Relaxed structures from a DFT study of the reaction O-Y(MeCp)2* + H2O → O-Y(MeCp)(OH)* + MeCpH (co-reactant's ligand exchange; following O-H* + Y(MeCp)3 → O-Y(MeCp)2* + MeCpH; the grafted Y is bonded to one O and one OH of the surface) on α-cristobalite SiO2(101) with 4.9 single silanols per nm²

They can include metastable forms, forms that only their symmetry keeps from distorting, and reference structures, such as a clean host or a free molecule. Many lattices were held, and may come from another functional. Learned potentials proposed many of the starting structures, and made any amorphous part.

A slab (12 C, 29 H, 64 O, 32 Si and 1 Y atoms), relaxed in r2SCAN+rVV10 with the first 40 atoms held:
138
Lattice="12.8567 0 0 -2.0524 12.6918 0 0 0 27.5" pbc="T T F"
H 7.08 2.814 6
H 3.353 5.987 6
H -0.375 9.16 6
H 8.755 12.333 6
H 1.73 0.184 6.474
H 10.859 3.357 6.474
H 7.132 6.53 6.474
H 3.405 9.703 6.474
O 5.86 1.102 7.332
O 2.133 4.275 7.332
O 11.262 7.448 7.332
O 7.535 10.621 7.332
Si 6.589 2.542 7.355
Si 2.862 5.715 7.355
Si -0.866 8.888 7.355
Si 8.264 12.061 7.355
Si 2.254 0.295 7.843
O 9.267 0.518 7.773
Si 11.383 3.467 7.843
O 5.539 3.691 7.773
Si 7.656 6.64 7.843
O 1.812 6.864 7.773
Si 3.929 9.813 7.843
O 10.941 10.037 7.773
O 0 2.816 7.898
O 9.129 5.989 7.898
O 5.402 9.162 7.898
O 1.675 12.335 7.898
Si 5.232 0.017 8.345
O 2.383 1.84 8.29
Si 1.505 3.19 8.345
O 11.512 5.013 8.29
Si 10.634 6.363 8.345
O 7.785 8.186 8.29
Si 6.907 9.536 8.345
O 4.058 11.358 8.29
O 7.806 2.577 8.414
O 4.078 5.75 8.414
O 0.351 8.923 8.414
O 9.481 12.096 8.414
Si 9.105 1.718 8.855
O 10.406 2.675 8.867
Si 5.377 4.891 8.859
O 6.681 5.845 8.866
Si 1.652 8.07 8.859
O 2.959 9.019 8.863
Si 10.781 11.237 8.856
O -0.777 12.197 8.863
O 5.274 0.637 9.831
O 1.498 3.848 9.814
O 10.636 6.994 9.83
O 6.942 10.198 9.811
O 8.907 1.143 10.357
O 5.175 4.334 10.368
O 1.464 7.547 10.378
O 10.59 10.658 10.352
Si 4.544 0.42 11.25
O -0.011 2.236 11.247
Si 0.802 3.639 11.249
O 5.465 8.499 11.16
Si 6.231 9.927 11.221
O 1.651 11.737 11.241
O 9.153 5.358 11.266
Si 9.945 6.775 11.265
O 3.58 1.692 11.499
O 5.178 11.114 11.535
O -0.183 4.876 11.573
O 8.931 7.997 11.574
Si 9.34 1.352 11.905
Si 5.597 4.543 11.921
Si 1.884 7.818 11.924
Si 11.034 10.905 11.895
O 10.815 0.783 12.197
O 7.074 3.964 12.206
O 3.364 7.225 12.213
O -0.369 10.307 12.212
O -1.724 12.485 12.218
O 9.412 2.917 12.293
O 5.688 6.112 12.299
O 1.984 9.374 12.324
O 5.699 0.407 12.403
Si 12.369 1.172 12.387
O 1.977 3.659 12.361
Si 8.629 4.324 12.412
O 11.093 6.819 12.405
Si 4.932 7.531 12.357
O 7.363 9.973 12.375
Si 1.166 10.78 12.489
Si 3.271 2.745 12.689
Si -0.421 5.978 12.741
Si 8.697 9.12 12.722
Si 4.961 12.216 12.695
O 8.286 0.511 12.82
O 0.829 6.997 12.845
O 9.949 10.133 12.827
O 4.543 3.739 12.858
O -0.208 1.835 13.848
O 5.276 8.308 13.761
O 8.892 5.01 13.867
O 1.45 11.548 13.856
O 2.832 1.905 14.011
H 4.978 10.413 14.023
H 3.137 0.98 14.068
H 0.726 1.816 14.118
O -0.771 5.233 14.148
H 6.198 8.23 14.061
O 8.322 8.388 14.133
O 4.679 11.342 14.089
H 9.809 4.978 14.181
H -0.337 4.394 14.341
H 8.723 7.529 14.316
H 2.979 8.266 14.525
H 5.275 1.913 14.995
H 7.878 1.4 15.194
H 0.506 9.001 15.264
C 2.7 8.708 15.466
Y 2.742 11.333 15.629
C 5.225 1.279 15.872
C 1.403 9.079 15.865
C 7.779 0.883 16.15
H 6.268 12.627 16.072
H 3.054 1.298 16.401
C 6.341 0.7 16.521
C 3.586 8.986 16.541
C 4.059 0.961 16.616
H 4.647 8.764 16.563
H 8.292 1.487 16.904
C 1.486 9.597 17.182
C 2.833 9.508 17.619
C 5.858 0.003 17.653
C 4.453 0.173 17.719
H 0.655 9.947 17.783
H 4.418 12.161 18.367
H 1.745 12.474 18.486
C 3.329 9.745 19.008
H 4.411 9.894 19.027
H 2.858 10.612 19.478
H 3.11 8.877 19.639

A slab (12 C, 29 H, 64 O, 32 Si and 1 Y atoms), relaxed in r2SCAN+rVV10 with the first 40 atoms held:
138
Lattice="12.8567 0 0 -2.0524 12.6918 0 0 0 27.5" pbc="T T F"
H 7.08 2.814 6
H 3.353 5.987 6
H -0.375 9.16 6
H 8.755 12.333 6
H 1.73 0.184 6.474
H 10.859 3.357 6.474
H 7.132 6.53 6.474
H 3.405 9.703 6.474
O 5.86 1.102 7.332
O 2.133 4.275 7.332
O 11.262 7.448 7.332
O 7.535 10.621 7.332
Si 6.589 2.542 7.355
Si 2.862 5.715 7.355
Si -0.866 8.888 7.355
Si 8.264 12.061 7.355
Si 2.254 0.295 7.843
O 9.267 0.518 7.773
Si 11.383 3.467 7.843
O 5.539 3.691 7.773
Si 7.656 6.64 7.843
O 1.812 6.864 7.773
Si 3.929 9.813 7.843
O 10.941 10.037 7.773
O 0 2.816 7.898
O 9.129 5.989 7.898
O 5.402 9.162 7.898
O 1.675 12.335 7.898
Si 5.232 0.017 8.345
O 2.383 1.84 8.29
Si 1.505 3.19 8.345
O 11.512 5.013 8.29
Si 10.634 6.363 8.345
O 7.785 8.186 8.29
Si 6.907 9.536 8.345
O 4.058 11.358 8.29
O 7.806 2.577 8.414
O 4.078 5.75 8.414
O 0.351 8.923 8.414
O 9.481 12.096 8.414
Si 9.103 1.72 8.853
O 10.406 2.674 8.865
Si 5.373 4.889 8.867
O 6.679 5.844 8.865
Si 1.651 8.066 8.853
O 2.954 9.022 8.867
Si 10.787 11.239 8.859
O -0.773 12.199 8.863
O 5.22 0.662 9.82
O 1.533 3.887 9.791
O 10.624 6.99 9.834
O 6.959 10.167 9.821
O 8.891 1.151 10.352
O 5.162 4.339 10.376
O 1.445 7.516 10.36
O 10.662 10.671 10.375
O -0.018 2.263 11.119
Si 0.809 3.662 11.207
O 5.426 8.538 11.225
Si 6.226 9.949 11.231
Si 4.523 0.496 11.261
O 9.077 5.411 11.28
Si 9.922 6.796 11.271
O 1.657 11.776 11.298
O -0.208 4.886 11.501
O 5.212 11.186 11.461
O 3.536 1.722 11.56
O 8.959 8.06 11.579
Si 9.323 1.394 11.895
Si 5.551 4.544 11.942
Si 1.865 7.751 11.906
Si 11.03 10.978 11.928
O 10.811 0.842 12.166
O 7.03 3.961 12.225
O 3.341 7.18 12.198
O -1.739 12.564 12.205
Si 12.358 1.263 12.306
O 9.393 2.964 12.259
O 5.677 6.121 12.305
O 1.959 9.327 12.267
O 5.714 0.466 12.362
O 1.934 3.671 12.353
Si 8.579 4.351 12.415
O 11.072 6.797 12.414
Si 4.898 7.527 12.39
O 7.347 9.995 12.397
O -0.369 10.43 12.381
Si 1.206 10.735 12.449
Si -0.446 5.933 12.716
Si 8.698 9.164 12.738
Si 4.968 12.255 12.653
O 8.289 0.552 12.825
Si 3.207 2.749 12.801
O 0.797 6.969 12.836
O 9.934 10.207 12.837
O 4.49 3.769 12.886
O -0.205 2.029 13.717
O 5.16 8.272 13.825
O 8.853 5.014 13.88
O 1.693 11.379 13.909
H 0.734 1.99 13.997
H 2.672 11.309 14.013
O 4.575 11.392 13.991
O 2.78 1.94 14.1
H -0.462 4.199 14.135
O -0.75 5.124 14.094
H 4.927 10.491 14.061
H 9.767 4.962 14.195
H 6.065 8.207 14.167
O 8.36 8.427 14.15
H 8.77 7.573 14.329
H 6.265 1.223 14.801
H 10.774 12.522 14.8
H -0.657 10.314 15.309
Y 3.181 0.42 15.626
C 5.705 1.175 15.724
C -1.445 12.367 15.656
H 4.871 3.231 15.846
C -0.711 11.193 15.938
C 4.984 2.247 16.286
H 0.691 2.732 16.376
H 11.982 1.94 16.484
H 4.014 11.793 16.471
C 5.596 0.066 16.602
C 0.771 0.583 16.736
C 0.139 1.935 16.892
C -0.078 11.363 17.187
C 4.424 1.822 17.517
C 4.816 0.473 17.707
H 0.551 10.64 17.691
C -0.436 12.643 17.679
H 0.085 2.214 17.946
H 2.762 3.123 18.023
C 3.652 2.676 18.476
H 1.915 0.374 18.628
H 2.505 12.553 18.563
H 4.272 3.501 18.841
H 3.33 2.1 19.345

A slab (12 C, 29 H, 64 O, 32 Si and 1 Y atoms), relaxed in r2SCAN+rVV10 with the first 40 atoms held:
138
Lattice="12.8567 0 0 -2.0524 12.6918 0 0 0 27.5" pbc="T T F"
H 7.08 2.814 6
H 3.353 5.987 6
H -0.375 9.16 6
H 8.755 12.333 6
H 1.73 0.184 6.474
H 10.859 3.357 6.474
H 7.132 6.53 6.474
H 3.405 9.703 6.474
O 5.86 1.102 7.332
O 2.133 4.275 7.332
O 11.262 7.448 7.332
O 7.535 10.621 7.332
Si 6.589 2.542 7.355
Si 2.862 5.715 7.355
Si -0.866 8.888 7.355
Si 8.264 12.061 7.355
Si 2.254 0.295 7.843
O 9.267 0.518 7.773
Si 11.383 3.467 7.843
O 5.539 3.691 7.773
Si 7.656 6.64 7.843
O 1.812 6.864 7.773
Si 3.929 9.813 7.843
O 10.941 10.037 7.773
O 0 2.816 7.898
O 9.129 5.989 7.898
O 5.402 9.162 7.898
O 1.675 12.335 7.898
Si 5.232 0.017 8.345
O 2.383 1.84 8.29
Si 1.505 3.19 8.345
O 11.512 5.013 8.29
Si 10.634 6.363 8.345
O 7.785 8.186 8.29
Si 6.907 9.536 8.345
O 4.058 11.358 8.29
O 7.806 2.577 8.414
O 4.078 5.75 8.414
O 0.351 8.923 8.414
O 9.481 12.096 8.414
Si 9.103 1.717 8.859
O 10.406 2.674 8.867
Si 5.376 4.891 8.859
O 6.681 5.845 8.867
Si 1.652 8.072 8.861
O 2.96 9.018 8.862
Si 10.78 11.237 8.855
O -0.777 12.196 8.863
O 5.277 0.644 9.826
O 1.497 3.846 9.815
O 10.636 6.99 9.831
O 6.957 10.194 9.81
O 8.901 1.148 10.364
O 5.171 4.333 10.367
O 1.466 7.566 10.387
O 10.581 10.659 10.35
Si 4.543 0.416 11.24
O -0.019 2.238 11.247
Si 0.8 3.638 11.249
O 5.47 8.498 11.158
Si 6.24 9.925 11.217
O 1.656 11.729 11.215
O 9.156 5.351 11.269
Si 9.946 6.77 11.268
O 3.574 1.683 11.493
O 5.191 11.12 11.51
O -0.18 4.879 11.572
O 8.93 7.991 11.577
Si 9.329 1.349 11.917
Si 5.591 4.539 11.921
Si 1.883 7.833 11.936
Si 11.027 10.906 11.892
O 10.808 0.782 12.201
O 7.069 3.965 12.203
O 3.363 7.24 12.221
O -0.372 10.31 12.197
O -1.731 12.486 12.218
O 9.402 2.913 12.309
O 5.678 6.108 12.302
O 5.7 0.398 12.39
Si 12.361 1.174 12.387
O 1.974 3.651 12.361
Si 8.623 4.323 12.417
O 11.094 6.818 12.407
Si 4.934 7.533 12.356
O 1.98 9.386 12.354
O 7.366 9.968 12.378
Si 1.157 10.795 12.476
Si 3.267 2.733 12.685
Si -0.418 5.979 12.743
Si 8.699 9.115 12.725
Si 4.959 12.204 12.685
O 8.279 0.505 12.836
O 0.828 7.003 12.848
O 9.95 10.129 12.828
O 4.539 3.728 12.855
O -0.212 1.838 13.848
O 5.284 8.313 13.758
O 1.42 11.606 13.824
O 8.88 5.019 13.869
H 3.104 0.945 14.024
O 2.83 1.883 14.002
H 4.942 10.366 13.977
H 0.723 1.816 14.115
O -0.759 5.229 14.149
H 6.206 8.237 14.061
O 8.331 8.382 14.137
O 4.655 11.298 14.05
H 9.791 4.977 14.195
H -0.347 4.374 14.322
H 8.714 7.512 14.304
H 3.142 8.233 14.67
H 5.427 1.826 14.79
H 0.571 8.939 14.987
C 2.721 8.738 15.523
Y 2.725 11.39 15.589
C 5.383 1.27 15.717
C 1.372 9.1 15.699
H 7.475 0.542 15.962
C 6.465 0.613 16.344
H 3.271 1.551 16.38
C 4.245 1.113 16.55
C 3.432 9.117 16.689
H 4.483 8.942 16.882
C 1.226 9.701 16.974
H -0.385 11.153 17.132
H -0.87 9.482 17.362
C 5.996 0.05 17.553
C 2.505 9.698 17.586
C -0.064 10.194 17.557
C 4.622 0.372 17.696
H 4.536 12.184 18.268
H 2.728 10.064 18.579
H 0.016 10.327 18.637
H 2.714 0.139 18.67
C 3.778 0.165 18.913
H 1.974 11.934 19.442
H 3.928 0.99 19.619

A slab (12 C, 29 H, 64 O, 32 Si and 1 Y atoms), relaxed in r2SCAN+rVV10 with the first 40 atoms held:
138
Lattice="12.8567 0 0 -2.0524 12.6918 0 0 0 27.5" pbc="T T F"
H 7.08 2.814 6
H 3.353 5.987 6
H -0.375 9.16 6
H 8.755 12.333 6
H 1.73 0.184 6.474
H 10.859 3.357 6.474
H 7.132 6.53 6.474
H 3.405 9.703 6.474
O 5.86 1.102 7.332
O 2.133 4.275 7.332
O 11.262 7.448 7.332
O 7.535 10.621 7.332
Si 6.589 2.542 7.355
Si 2.862 5.715 7.355
Si -0.866 8.888 7.355
Si 8.264 12.061 7.355
Si 2.254 0.294 7.843
O 9.266 0.518 7.774
Si 11.383 3.467 7.843
O 5.539 3.691 7.774
Si 7.656 6.64 7.843
O 1.812 6.864 7.774
Si 3.929 9.813 7.843
O 10.942 10.037 7.774
O 0 2.816 7.898
O 9.129 5.989 7.898
O 5.402 9.162 7.898
O 1.675 12.335 7.898
Si 5.232 0.017 8.345
O 2.383 1.84 8.29
Si 1.505 3.19 8.345
O 11.512 5.013 8.29
Si 10.634 6.363 8.345
O 7.785 8.186 8.29
Si 6.907 9.536 8.345
O 4.058 11.358 8.29
O 7.806 2.577 8.414
O 4.078 5.75 8.414
O 0.351 8.923 8.414
O 9.48 12.096 8.414
Si 9.105 1.718 8.855
O 10.406 2.675 8.867
Si 5.377 4.891 8.86
O 6.681 5.846 8.867
Si 1.653 8.071 8.859
O 2.959 9.019 8.863
Si 10.781 11.237 8.855
O -0.777 12.197 8.863
O 5.277 0.638 9.83
O 1.495 3.848 9.816
O 10.633 6.992 9.831
O 6.944 10.199 9.811
O 10.593 10.65 10.349
O 8.908 1.138 10.354
O 5.176 4.335 10.37
O 1.467 7.552 10.38
Si 4.545 0.424 11.248
O 5.472 8.497 11.163
Si 6.232 9.928 11.221
O 1.649 11.743 11.239
O -0.019 2.249 11.259
Si 0.802 3.647 11.254
O 9.152 5.361 11.277
Si 9.943 6.779 11.269
O 3.582 1.696 11.495
O 5.175 11.111 11.533
O -0.175 4.891 11.58
O 8.931 8.003 11.577
Si 9.342 1.348 11.901
Si 5.599 4.542 11.924
Si 1.889 7.828 11.924
Si 11.039 10.906 11.889
O 10.817 0.777 12.195
O 7.075 3.961 12.208
O 3.366 7.23 12.215
O -0.365 10.308 12.214
O -1.717 12.489 12.195
O 9.413 2.913 12.285
O 5.688 6.11 12.305
O 1.992 9.384 12.324
O 5.7 0.408 12.401
Si 12.37 1.169 12.387
O 1.979 3.661 12.364
Si 8.631 4.319 12.416
O 11.092 6.827 12.408
Si 4.935 7.531 12.361
O 7.363 9.98 12.376
Si 1.169 10.786 12.489
Si 3.272 2.745 12.688
Si -0.417 5.995 12.746
Si 8.699 9.13 12.722
Si 4.962 12.217 12.692
O 8.288 0.509 12.815
O 0.832 7.015 12.848
O 9.951 10.142 12.825
O 4.545 3.737 12.861
O 5.277 8.308 13.765
O -0.208 1.805 13.859
O 8.894 4.988 13.878
O 1.453 11.558 13.855
O 2.836 1.898 14.008
H 4.981 10.415 14.021
H 3.135 0.97 14.056
H 0.727 1.795 14.122
H 6.201 8.232 14.062
O 8.324 8.404 14.137
O 4.681 11.344 14.087
H 9.811 4.959 14.189
O -0.769 5.264 14.159
H 8.745 7.56 14.338
H -0.272 4.478 14.407
H 2.961 8.272 14.531
H 5.274 1.922 14.984
H 7.876 1.425 15.162
H 0.492 9.031 15.27
C 2.684 8.716 15.472
Y 2.749 11.342 15.628
C 5.233 1.29 15.862
C 1.391 9.099 15.871
C 7.789 0.92 16.125
H 6.294 12.673 16.061
H 3.066 1.299 16.407
C 6.357 0.717 16.504
C 3.572 8.991 16.546
C 4.074 0.968 16.616
H 4.631 8.761 16.568
H 8.293 1.545 16.869
C 1.478 9.619 17.187
C 5.885 0.016 17.638
C 2.825 9.519 17.624
C 4.48 0.182 17.716
H 0.65 9.977 17.787
H 4.453 12.176 18.347
H 1.779 12.483 18.489
C 3.327 9.756 19.011
H 4.412 9.885 19.027
H 2.873 10.635 19.476
H 3.094 8.896 19.647

A slab (12 C, 31 H, 65 O, 32 Si and 1 Y atoms), relaxed in r2SCAN+rVV10 with the first 40 atoms held:
141
Lattice="12.8567 0 0 -2.0524 12.6918 0 0 0 27.5" pbc="T T F"
H 7.08 2.814 6
H 3.353 5.987 6
H -0.375 9.16 6
H 8.755 12.333 6
H 1.73 0.184 6.474
H 10.859 3.357 6.474
H 7.132 6.53 6.474
H 3.405 9.703 6.474
O 5.86 1.102 7.332
O 2.133 4.275 7.332
O 11.262 7.448 7.332
O 7.535 10.621 7.332
Si 6.589 2.542 7.355
Si 2.862 5.715 7.355
Si -0.866 8.888 7.355
Si 8.264 12.061 7.355
Si 2.254 0.294 7.843
O 9.266 0.518 7.774
Si 11.383 3.467 7.843
O 5.539 3.691 7.774
Si 7.656 6.64 7.843
O 1.812 6.864 7.774
Si 3.929 9.813 7.843
O 10.942 10.037 7.774
O 0 2.816 7.898
O 9.129 5.989 7.898
O 5.402 9.162 7.898
O 1.675 12.335 7.898
Si 5.232 0.017 8.345
O 2.383 1.84 8.29
Si 1.505 3.19 8.345
O 11.512 5.013 8.29
Si 10.634 6.363 8.345
O 7.785 8.186 8.29
Si 6.907 9.536 8.345
O 4.058 11.358 8.29
O 7.806 2.577 8.414
O 4.078 5.75 8.414
O 0.351 8.923 8.414
O 9.48 12.096 8.414
Si 9.109 1.721 8.843
Si 10.777 11.239 8.847
O 10.408 2.68 8.866
Si 5.377 4.89 8.857
O 6.679 5.849 8.868
Si 1.649 8.069 8.856
O 2.959 9.015 8.867
O -0.773 12.189 8.868
O 5.291 0.614 9.842
O 1.552 3.852 9.812
O 10.641 7.004 9.829
O 6.905 10.147 9.845
O 8.948 1.121 10.334
O 10.522 10.672 10.335
O 5.191 4.301 10.352
O 1.431 7.527 10.362
O 0.132 2.134 11.184
Si 0.885 3.567 11.245
Si 4.624 0.348 11.287
O 9.151 5.387 11.261
Si 9.984 6.773 11.282
Si 6.284 9.928 11.316
O 1.826 11.614 11.296
O 5.503 8.51 11.362
O 3.595 1.566 11.564
O -0.17 4.738 11.584
O 9.008 8.004 11.652
O 5.278 11.146 11.671
Si 9.467 1.387 11.843
Si -1.753 10.862 11.833
Si 5.666 4.477 11.893
Si 1.906 7.695 11.902
O -0.301 10.19 11.933
O 10.924 0.755 12.117
O 7.145 3.878 12.133
O 3.383 7.064 12.081
O 9.578 2.958 12.168
O -1.601 12.422 12.227
Si 12.481 1.109 12.339
O 5.759 6.045 12.282
O 5.779 0.407 12.433
O 2.049 3.578 12.369
Si 8.687 4.293 12.371
O 11.158 6.743 12.396
Si 4.916 7.412 12.401
O 2.012 9.225 12.402
O 7.462 9.971 12.425
Si 1.182 10.638 12.447
Si 3.35 2.676 12.717
Si -0.394 5.851 12.742
O 8.411 0.642 12.817
O 4.626 3.667 12.837
O 0.891 6.827 12.822
Si 8.801 9.14 12.79
Si 5.1 12.327 12.763
O 10.081 10.123 12.851
O -0.134 1.807 13.795
O 8.901 4.884 13.866
O 5.011 7.993 13.932
O 1.206 11.351 13.865
H -0.53 8.709 13.984
H 0.791 1.794 14.095
O 2.973 1.9 14.099
O -0.745 5.1 14.144
H 3.224 0.962 14.154
H -0.432 4.192 14.242
H 9.818 4.936 14.173
H 5.899 8.048 14.309
O 8.485 8.507 14.254
O 4.99 11.699 14.279
H 9.179 8.004 14.691
H 5.8 11.784 14.792
C -0.341 8.709 15.048
H 3.696 8.997 14.962
H 3.974 10.508 15.031
H 1.458 7.414 15.256
O 3.416 9.803 15.43
C 0.708 8.044 15.717
H 10.872 10.006 15.83
H 4.946 0.851 15.855
Y 1.27 10.611 15.921
C -1.102 9.405 16.023
H 2.291 1.027 16.294
C 4.379 0.297 16.594
C 2.983 0.385 16.821
H 4.923 12.21 16.92
C 0.591 8.325 17.102
C -0.547 9.142 17.301
C 2.875 12.081 17.53
C 4.327 11.788 17.732
H 4.535 10.716 17.788
H 1.228 7.935 17.887
C 0.611 12.218 17.894
C 1.807 11.592 18.323
H -0.372 12.079 18.321
H 10.99 10.329 18.515
C -1.143 9.517 18.619
H 4.685 12.242 18.662
H 11.181 8.662 19.05
H 1.902 10.888 19.141
H -0.387 9.825 19.346

A slab (12 C, 31 H, 65 O, 32 Si and 1 Y atoms), relaxed in r2SCAN+rVV10 with the first 40 atoms held:
141
Lattice="12.8567 0 0 -2.0524 12.6918 0 0 0 27.5" pbc="T T F"
H 7.08 2.814 6
H 3.353 5.987 6
H -0.375 9.16 6
H 8.755 12.333 6
H 1.73 0.184 6.474
H 10.859 3.357 6.474
H 7.132 6.53 6.474
H 3.405 9.703 6.474
O 5.86 1.102 7.332
O 2.133 4.275 7.332
O 11.262 7.448 7.332
O 7.535 10.621 7.332
Si 6.589 2.542 7.355
Si 2.862 5.715 7.355
Si -0.866 8.888 7.355
Si 8.264 12.061 7.355
Si 2.254 0.294 7.843
O 9.266 0.518 7.774
Si 11.383 3.467 7.843
O 5.539 3.691 7.774
Si 7.656 6.64 7.843
O 1.812 6.864 7.774
Si 3.929 9.813 7.843
O 10.942 10.037 7.774
O 0 2.816 7.898
O 9.129 5.989 7.898
O 5.402 9.162 7.898
O 1.675 12.335 7.898
Si 5.232 0.017 8.345
O 2.383 1.84 8.29
Si 1.505 3.19 8.345
O 11.512 5.013 8.29
Si 10.634 6.363 8.345
O 7.785 8.186 8.29
Si 6.907 9.536 8.345
O 4.058 11.358 8.29
O 7.806 2.577 8.414
O 4.078 5.75 8.414
O 0.351 8.923 8.414
O 9.48 12.096 8.414
Si 9.107 1.72 8.848
Si 10.774 11.239 8.85
O 10.408 2.679 8.863
Si 5.377 4.889 8.853
O 6.678 5.847 8.866
Si 1.652 8.069 8.859
O 2.958 9.018 8.864
O -0.774 12.187 8.867
O 5.301 0.627 9.832
O 1.546 3.837 9.82
O 10.662 7.008 9.823
O 6.883 10.167 9.834
O 8.932 1.14 10.341
O 5.183 4.282 10.34
O 10.508 10.678 10.34
O 1.467 7.535 10.375
O 0.095 2.134 11.194
Si 0.868 3.558 11.248
O 9.15 5.374 11.215
Si 4.625 0.37 11.269
Si 9.977 6.766 11.258
O 5.48 8.538 11.344
Si 6.255 9.964 11.308
O 1.791 11.647 11.256
O 3.582 1.589 11.518
O -0.168 4.749 11.581
O 8.986 7.989 11.603
O 5.256 11.172 11.686
Si 9.406 1.391 11.869
Si 5.649 4.488 11.878
Si 1.906 7.728 11.925
Si 11.054 10.861 11.852
O -0.337 10.222 11.962
O 10.871 0.765 12.136
O 7.13 3.901 12.137
O 9.551 2.968 12.199
O 5.74 6.059 12.226
O 3.381 7.123 12.185
Si 12.423 1.117 12.35
O -1.669 12.421 12.262
O 5.746 0.428 12.43
O 2.023 3.556 12.385
Si 8.673 4.312 12.351
O 11.134 6.737 12.391
Si 4.94 7.446 12.414
O 1.973 9.268 12.403
O 7.459 9.99 12.389
Si 1.157 10.683 12.411
Si 3.348 2.671 12.694
Si -0.401 5.865 12.732
O 8.341 0.674 12.829
O 4.604 3.685 12.829
O 0.866 6.863 12.823
Si 8.756 9.107 12.753
Si 5.055 12.314 12.836
O 10.047 10.079 12.856
O -0.181 1.834 13.802
O 8.905 4.98 13.823
O 1.205 11.419 13.833
O 5.176 7.991 13.936
H 3.165 0.873 13.983
H 0.744 1.817 14.091
O 3.027 1.836 14.067
H 9.82 4.954 14.142
O -0.734 5.114 14.142
H -0.527 8.704 14.123
H -0.452 4.192 14.215
H 6.095 8.156 14.194
O 8.394 8.387 14.171
H 8.793 7.527 14.347
O 4.968 11.741 14.325
H 4.394 10.96 14.622
H 3.987 9.069 14.979
C -0.248 8.738 15.168
H 1.477 7.33 15.29
O 3.537 9.856 15.317
H 5.284 0.154 15.518
Y 1.594 10.484 15.737
C 0.805 8.018 15.784
H 11.118 10.164 16.01
C -0.877 9.523 16.162
H 2.825 1.118 16.27
C 4.966 0.374 16.553
H 5.43 1.355 16.738
H 5.241 11.347 16.73
C 3.489 0.444 16.793
C 0.822 8.364 17.154
C -0.232 9.282 17.401
C 3.403 12.047 17.544
C 4.827 11.668 17.689
C 1.125 12.305 17.819
H 1.498 7.964 17.901
H 5.414 12.534 18.014
C 2.331 11.61 18.264
H 0.144 12.179 18.259
H 4.953 10.868 18.421
C -0.719 9.722 18.745
H -1.398 10.576 18.668
H 2.369 10.884 19.067
H -1.281 8.912 19.222
H 0.093 9.988 19.428

A slab (12 C, 31 H, 65 O, 32 Si and 1 Y atoms), relaxed in r2SCAN+rVV10 with the first 40 atoms held:
141
Lattice="12.8567 0 0 -2.0524 12.6918 0 0 0 27.5" pbc="T T F"
H 7.08 2.814 6
H 3.353 5.987 6
H -0.375 9.16 6
H 8.755 12.333 6
H 1.73 0.184 6.474
H 10.859 3.357 6.474
H 7.132 6.53 6.474
H 3.405 9.703 6.474
O 5.86 1.102 7.332
O 2.133 4.275 7.332
O 11.262 7.448 7.332
O 7.535 10.621 7.332
Si 6.589 2.542 7.355
Si 2.862 5.715 7.355
Si -0.866 8.888 7.355
Si 8.264 12.061 7.355
Si 2.254 0.294 7.843
O 9.266 0.518 7.774
Si 11.383 3.467 7.843
O 5.539 3.691 7.774
Si 7.656 6.64 7.843
O 1.812 6.864 7.774
Si 3.929 9.813 7.843
O 10.942 10.037 7.774
O 0 2.816 7.898
O 9.129 5.989 7.898
O 5.402 9.162 7.898
O 1.675 12.335 7.898
Si 5.232 0.017 8.345
O 2.383 1.84 8.29
Si 1.505 3.19 8.345
O 11.512 5.013 8.29
Si 10.634 6.363 8.345
O 7.785 8.186 8.29
Si 6.907 9.536 8.345
O 4.058 11.358 8.29
O 7.806 2.577 8.414
O 4.078 5.75 8.414
O 0.351 8.923 8.414
O 9.48 12.096 8.414
Si 9.109 1.722 8.844
O 10.408 2.68 8.865
Si 5.377 4.89 8.856
O 6.678 5.849 8.866
Si 1.65 8.069 8.857
O 2.96 9.015 8.866
Si 10.776 11.238 8.851
O -0.773 12.189 8.867
O 5.284 0.614 9.842
O 1.545 3.852 9.812
O 10.65 7.009 9.824
O 6.901 10.155 9.84
O 8.949 1.129 10.338
O 10.524 10.672 10.34
O 5.193 4.299 10.351
O 1.441 7.524 10.362
O 0.139 2.131 11.195
Si 0.883 3.57 11.248
O 9.152 5.388 11.239
Si 4.616 0.355 11.287
Si 9.983 6.776 11.27
Si 6.278 9.942 11.31
O 1.811 11.624 11.3
O 5.497 8.524 11.356
O 3.594 1.578 11.565
O -0.175 4.739 11.589
O 8.998 8.002 11.632
O 5.274 11.161 11.664
Si 9.466 1.398 11.847
Si 11.093 10.854 11.846
Si 5.667 4.486 11.89
Si 1.907 7.7 11.904
O -0.309 10.191 11.954
O 10.921 0.766 12.124
O 7.148 3.891 12.134
O 3.386 7.073 12.101
O 9.579 2.97 12.176
O -1.617 12.415 12.242
Si 12.48 1.11 12.35
O 5.763 6.056 12.267
O 5.774 0.415 12.431
O 2.051 3.592 12.368
Si 8.69 4.308 12.362
O 11.15 6.747 12.392
Si 4.922 7.424 12.4
O 2.012 9.232 12.393
O 7.464 9.992 12.41
Si 1.179 10.642 12.454
Si 3.35 2.688 12.718
Si -0.399 5.858 12.741
O 8.404 0.659 12.818
O 4.627 3.679 12.837
O 0.886 6.833 12.816
Si 8.782 9.129 12.775
Si 5.098 12.338 12.759
O 10.068 10.104 12.856
O -0.133 1.81 13.805
O 8.92 4.927 13.848
O 5.046 8.002 13.929
O 1.22 11.349 13.874
H -0.529 8.714 14.049
H 0.791 1.796 14.107
O 2.97 1.918 14.102
O -0.76 5.115 14.145
H 3.233 0.984 14.172
H 9.837 4.931 14.161
O 8.423 8.462 14.215
H -0.419 4.221 14.271
H 5.945 8.089 14.276
O 4.997 11.701 14.271
H 8.979 7.745 14.536
H 5.775 11.853 14.817
H 3.746 8.99 14.967
H 4.022 10.505 15.019
C -0.288 8.702 15.103
H 1.535 7.428 15.206
O 3.466 9.802 15.426
C 0.8 8.041 15.711
H 4.942 0.901 15.798
Y 1.334 10.61 15.928
H 10.941 9.954 15.983
C -1.011 9.373 16.124
H 2.295 1 16.317
C 4.413 0.33 16.552
C 3.022 0.38 16.822
H 4.999 12.479 16.91
C 0.744 8.298 17.105
C -0.393 9.098 17.369
H 4.701 10.837 17.511
C 2.965 12.137 17.476
C 4.432 11.89 17.635
H 1.423 7.905 17.852
C 0.71 12.211 17.91
C 1.935 11.623 18.305
H -0.254 12.047 18.371
H 4.768 12.196 18.63
C -0.931 9.446 18.72
H 11.182 10.244 18.661
H 2.077 10.931 19.127
H 11.433 8.576 19.166
H -0.147 9.763 19.413
